{"compound": "LaAgAs", "space_group": "P63/mmc, No. 194", "method": "optPBE-vdW", "ΔH_f [eV per atom]": -0.80}
{"compound": "Ta5Co", "space_group": "Cmmm, No. 65", "method": "MACE-MPA-0 (machine-learned potential)", "ΔH_f [eV per atom]": 0.03}
{"compound": "ScPdSi", "space_group": "P-6m2, No. 187", "method": "PET-OMAD-S (machine-learned potential)", "ΔH_f [eV per atom]": -1.01}
{"compound": "K2Tl3InBr6", "space_group": "C2, No. 5", "method": "rev-vdW-DF2", "remark": "doubtful: it includes the strain energy of another functional's geometry", "ΔH_f [eV per atom]": -1.31}